[HSE06+D3(BJ)] O vacancy near the interface of amorphous Al2O3 on monolayer WSe2, 3.8 Å into the amorphous Al2O3 from interface 2, at a site bonded to 3 Al (remark: one site in one model; this method missed its lab check): isotropic Al-27 hyperfine coupling constant of the atom with the largest spin density, charge state +1 = 562.4 MHz
[DD-r²SCAN] wurtzite zinc monoxide (P63mc), Pb substituting for Zn, in its lowest form at each charge (remark: not checked against measurements): relaxation volume of the defect with charge 0 = 13.4 Å^3, slope of the defect formation energy versus biaxial strain in the (001) plane (tensile positive) for charge state 0 = -116 meV/%, strain coefficient of the formation energy for uniaxial stress along [100], tension positive, charge state q = 0 = -32 meV/%
[r²SCAN+rVV10] reorganized form of the bare monoclinic ZrO2 (001) facet after HCl adsorption to a coverage of 2.8 nm⁻², removal of one surface atom as H2O(g), 1.07 nm² cell (remark: not checked against measurements; a rebuilt layer, which a real surface needn't reach; an upper bound): energy of removal at the most favourable site found, using surface ligands where any are needed = 2.05 eV
[HSE06 ΔSCF on r²SCAN+rVV10 geometries] bare, unpassivated amorphous Al2O3, surface Al atom (bonded to 3 O, and to F of the adsorbate; 0.2 Å below the adsorbate-free surface's top heavy atom) beside reacted WF6 (split into F5W (on Al and O) and F (on Al)), coverage 0.90 per nm² (remark: its lab check passed, but had no case like this; one small patch, and a learned potential made the glass; its calibration, in a metal, may not carry over; other products may be lower): Al 2p3/2 core-level binding energy (CLBE, from the surface's pre-adsorption vacuum level, aligned to one measured peak) = 80.51 eV
[harmonic transition-state theory on RPBE//rev-vdW-DF2] reaction IrCp(CO)2* → IrCp(CO)* + CO* on Ir(211) precovered with 1.6 (Cp) per nm², 1.82 nm² cell (remark: may be too fast, as any rise to the separated fragments isn't counted): log₁₀ of the forward rate constant kf (s⁻¹) at 200 °C = 12.9, log₁₀ of the forward rate constant kf (s⁻¹) at 300 °C = 12.9, log₁₀ of the forward rate constant kf (s⁻¹) at 400 °C = 12.9, log10 of the reactive uptake coefficient at 300 °C, excluding site blocking by the layer = 0.0
[r²SCAN] amorphous phase of In-Ga-Zn-O with 1:4:1 cation stoichiometry, O atom (bonded to 2 Ga and 1 Zn; 3.12 Å from the defect) at an O vacancy (charge +2; the missing O was bonded to 1 Ga and 2 Zn; nearest metals Ga at 2.2 Å, Zn at 2.4 Å, Zn at 2.6 Å, Ga at 3.2 Å and Ga at 3.5 Å) (remark: such values missed their lab check; a learned potential made the glass; includes a lasting rearrangement of the glass): ¹⁷O QCC (C_Q) = 6.61 MHz, electric field gradient asymmetry parameter = 0.29
[r²SCAN-D4//ωB97X-D3(BJ)] gas-phase formation of WBr3I2 and HBr from WBr4I and HI by protonolysis (remark: the same calculation in ωB97M-V missed its lab check on activation energies; strong spin-orbit coupling is left out): enthalpy barrier at 298 K with respect to the free reactants on the doublet potential energy surface = 7.8 kJ/mol
[HSE06//r²SCAN+rVV10] amorphous Si2N2O with 1.7 NH2, 3.4 OH and 3.4 NH per nm², after adsorbing 6.8 HCl per nm², 1.18 nm² cell (remark: a rebuilt layer, which a real surface needn't reach; one patch of a glass that a learned potential made; the starting surface has a lower form): energy of the highest occupied electronic state in the slab's upper half, with the vacuum level at zero = -7.38 eV, LUMO level of the upper half of the slab relative to vacuum = -1.78 eV
[r²SCAN molecular dynamics] initially clean Mo(100) with 10.1 S atoms added per nm², recoil ejection of S from the surface, kick along the outward normal to the S atom, which has 4 S-Mo bonds to the surface and is outermost, 0.79 nm² cell at 0 K, one trajectory after a recoil of 5.7 eV: max. S restoring force = 3.45 eV/Å, upward displacement of the S atom at maximum force = 0.79 Å, exit angle relative to the surface normal as the sulfur breaks free = 0 degrees, lateral KE of the ejected S as it comes clear = 0.00 eV, kinetic energy of the substrate when S clears the surface = 0.16 eV, maximum slab-atom displacement d_max as the S clears the surface = 0.12 Å
[r²SCAN+rVV10] uncovered TiN(100) surface, reaction BCl3 → BCl2* + Cl* (dissociative adsorption), 1.16 nm² cell (remark: this method missed its lab check on barriers): ΔE‡ (from the adsorbed state) = 0.12 eV, apparent activation energy (TS relative to the separated reactants) = -2.31 eV, reverse activation barrier Ea(rev) = 0.07 eV, overall reaction barrier, maximum energy rise from any state to a subsequent state = 0.12 eV
[r²SCAN ΔSCF on r²SCAN+rVV10 geometries] bare β-Si3N4(0001), C atom (in C4F5; bonded to F and 2 C; one of 2 alike) of reacted octafluorocyclobutane (split into C4F5 (on N and Si) and 3 × F (on Si)), coverage 0.67 per nm² (remark: its lab check passed, but had no case like this; the surface is metastable, as it has a lower form; other products may be lower; less sure, as electrons probably drifted into a level that the hole pulls down): C 1s core-level binding energy (CLBE, from the surface's pre-adsorption vacuum level, aligned to one measured peak) = 293.82 eV
[HSE06 on r²SCAN geometries] interstitial Mo in amorphous BN with sp²-hybridized bonding, Fermi level at mid-gap (remark: not checked against measurements; the glass is a bond-switching model): q of the most stable charge state = 1 e
[r²SCAN] potassium metatantalate (Pm-3m), cubic perovskite structure, in shear on (001) along [110], other stresses relaxed (remark: not checked against measurements; approximate; only a few wavevectors were tested): critical true stress σc (phonon instability occurs first) = 4.11 GPa, engineering shear strain at the onset of instability = 3.8 %
[r²SCAN] N_O near the SiO2/Al0.25Ga0.75N polar-face interfaces, 5.5 Å into the amorphous SiO2 from interface 2, the N face, (000-1), of Al0.25Ga0.75N against SiO2, at a site bonded to 2 Si (remark: one site in one model; shallow levels aren't counted; its depth differs with its charge): most stable defect charge state with the Fermi energy at the valence-band maximum of Al0.25Ga0.75N = 2 e, stable charge state at the CBM of Al0.25Ga0.75N = -1 e
[LAK on r²SCAN geometries] amorphous In-Zn-O with In:Zn = 1:2, Zn atom (bonded to 3 O and 1 H; to 4 O without the defect; 1.69 Å from the defect) at an O vacancy holding one H (charge -1; as H on metal; the missing O was bonded to 4 Zn; nearest metals Zn at 1.8 Å, Zn at 1.8 Å, Zn at 2.0 Å, Zn at 2.1 Å and Zn at 2.9 Å) (remark: such values missed their lab check; a learned potential made the glass; it may ionize in a larger cell; metals trap two of the electrons, and in HSE06 such forms are almost never as stable as charge +1): ⁶⁷Zn C_Q = -15.6 MHz
[HSE] zircon (ZrSiO4), migration of the In interstitial, path: the lowest for long-range travel along one line, charge +3 (remark: a rival form or path lies close; not checked against measurements): migration volume ΔVm = ∂Em/∂P = 0.1 Å^3, strain derivative of the migration barrier for biaxial strain in the (001) plane (tensile positive) = -244 meV/%, change in migration barrier per unit tensile strain, uniaxial stress along [100] = -117 meV/%
[binary-encounter-Bethe (BEB) theory on G0W0 levels//ωB97X-D3(BJ)] gaseous CuH2, name: copper dihydride (remark: not checked against measurements): maximum total electron-impact ionization cross section = 4.37 Å², electron kinetic energy at the ionisation cross-section peak (E_peak) = 115 eV
[rev-vdW-DF2//r²SCAN+rVV10] LaCl3(10-10), reaction La(NH2)2* + Cl* + NH3(g) → La(NH2)3* + HCl(g) at a top La atom (originally bonded to 8 Cl), 1.96 nm² cell (remark: not checked against measurements; a state may be metastable): reaction energy of the ligand uptake step = 1.71 eV
[r²SCAN] copper (Fm-3m), decohesion at a (111) layer of silver atoms substituting for copper, 18.09 Ag per nm² or 1 per primitive cell of the plane, neutral cell, cut between atomic planes 2.06 Å apart: rigid decohesion energy at an opening of 0.25 Å = 0.188 J m⁻², rigid decohesion energy at an opening of 0.45 Å = 0.463 J m⁻², rigid decohesion energy at an opening of 0.49 Å = 0.521 J m⁻², rigid decohesion energy at an opening of 0.65 Å = 0.750 J m⁻², rigid decohesion energy at an opening of 0.9 Å = 1.075 J m⁻², rigid decohesion energy at an opening of 1.4 Å = 1.552 J m⁻²
[HSE06 on r²SCAN+rVV10 geometries] tetragonal P42/nmc HfO2 with Sn substituting 6.25% of the cations, clamped to the polar phase's (111) plane at 0% biaxial strain, in its own lowest orientation, one quasi-random Hf30Sn2O64 cell (remark: not checked against measurements): ΔE_HOMO relative to the polar Pca2_1 film, aligned at the anions = -0.11 eV, CBO with respect to the polar Pca21 film, aligned at the anions = 0.25 eV
[transition-state theory on r²SCAN+rVV10] phosphosilicate glass (PSG) with P:Si = 1:8 (Si32P4O74 model), reaction P=O + H2 → P(H)-OH of one molecule with one P=O bond, at one 1.45 Å bond picked as typical, with the attacked P bonded to O at 1.45, O at 1.57, O at 1.58 and O at 1.58 Å, and the double bond's O to 1 P (remark: not checked against measurements; the glass is a bond-switching model; no tunnelling or back reaction): log10 prefactor (s⁻¹, incl. ZPE term, 25 °C) = 11.2, log10(k/s⁻¹) at 400 °C, with the molecule already next to the bond = -5.5, common logarithm of the rate per bond in s⁻¹ at sorption equilibrium with 1 bar of gas at 400 °C = -9.9, log10 prefactor (s⁻¹, incl. ZPE term, 400 °C) = 11.2, log10(k/s⁻¹) at 900 °C, with the molecule already next to the bond = 1.4, common logarithm of the rate per bond in s⁻¹ at sorption equilibrium with 1 bar of gas at 900 °C = -3.0
[r²SCAN+rVV10//rev-vdW-DF2] surface reaction Zr(CH3)Cl3* → ZrCl3* + CH3* over Al-terminated D0_23-ZrAl3(110) (remark: the same calculation in rev-vdW-DF2 missed its lab check; the saddle has no imaginary mode on a rigid slab): activation energy from the adsorbed reactant = 0.73 eV
[PBEsol on HSE06 geometries] wurtzite gallium mononitride, Ga-site vacancy complexed with S substituting for N, charge -1, spin 1/2, about C1 symmetry, nucleus: Ga with 4 N at 1.93 to 1.96 Å, 1.93 Å from the atom with the most spin (remark: the isotropic part lacks core polarization): ⁶⁹Ga isotropic hyperfine coupling = -76.1 MHz, Ga-69 dipolar hyperfine constant A_dip (A∥ = A_iso + 2A_dip) = 1.29 MHz
[LAK with a full core hole on r²SCAN geometries] amorphous In-Ga-Zn oxide (In:Ga:Zn = 10:1:1), O atom (neighbours Zn at 1.91 Å (which has 4 O), In at 2.13 Å (6 O), In at 2.21 Å (5 O), In at 2.50 Å (6 O)), defect-free, quenched sample 7, 1 eV broadening, energy scale calibrated to ZnO's measured peak (remark: not checked against measurements; a learned potential made the glass): O K-edge absorption cross section at the 1st of 2 peaks = 0.84 Mb, peak absorption cross section at the oxygen K edge (2nd peak out of 2) = 0.73 Mb